SiO2 on polar Al0.25Ga0.75N surfaces, N atom (bonded to 1 H at 1.02 Å and 3 Ga at 1.93 Å; 0.9 Å into the Al0.25Ga0.75N from the interface at the N face (000-1) of Al0.25Ga0.75N) in a stack by HSE06 (remark: one small model of the interface) → net charge on N from ground-state IAO population analysis -0.82 e
Al2SiO5-covered GaN(0001), N atom (bonded to 1 Al at 1.86 Å and 3 Ga at 1.92 to 1.96 Å; 1.1 Å into the GaN from the interface at the N face (000-1) of GaN) in a stack by HSE06 (remark: one small model of the interface) → net charge on N from ground-state IAO population analysis -0.94 e
(001)Si/Si3N4 structure, N atom (bonded to 3 Si at 1.78 to 1.84 Å; 2.4 Å from the defect's centre; 2.5 Å into the amorphous Si3N4 from the interface) at an N vacancy (charge -1; 3.3 Å into the amorphous Si3N4 from the interface) in a stack by HSE06 (remark: one small model of the interface) → net charge on N from ground-state IAO population analysis -1.10 e
model 2 of the SiO2/Si3N4 interface, N atom (bonded to 1 H at 1.01 Å and 2 Si at 1.69 to 1.71 Å; 1.0 Å into the amorphous Si3N4 from the interface) in a stack by HSE06 (remark: one small model of the interface) → net charge on N from ground-state IAO population analysis -1.06 e
Si3N4 on the polar faces of GaN, N atom (bonded to 3 Si at 1.72 to 1.75 Å; 3.2 Å from the defect's centre; 3.3 Å into the amorphous Si3N4 from the interface at the Ga face (0001) of GaN) at an N vacancy (charge +1; 3.7 Å into the amorphous Si3N4 from the interface at the Ga face (0001) of GaN) in a stack by HSE06 (remark: one small model of the interface; includes a wider rearrangement of the stack) → net charge on N from ground-state IAO population analysis -1.10 e
Si3N4 on the polar faces of Al0.25Ga0.75N, N atom (bonded to 1 H at 1.02 Å, 1 Al at 1.92 Å and 2 Ga at 1.94 to 1.97 Å; 3.5 Å from the defect's centre; 0.8 Å into the Al0.25Ga0.75N from the interface at the N face (000-1) of Al0.25Ga0.75N) at an N vacancy (charge +3; 2.3 Å into the amorphous Si3N4 from the interface at the N face (000-1) of Al0.25Ga0.75N) in a stack by HSE06 (remark: one small model of the interface; includes a wider rearrangement of the stack) → net charge on N from ground-state IAO population analysis -0.88 e
Al2O3-covered GaN(0001), N atom (bonded to 1 Al at 1.83 Å and 3 Ga at 1.93 to 1.96 Å; 1.1 Å into the GaN from the interface at the N face (000-1) of GaN) in a stack by HSE06 (remark: one small model of the interface; the glass has partly ordered) → net charge on N from ground-state IAO population analysis -0.93 e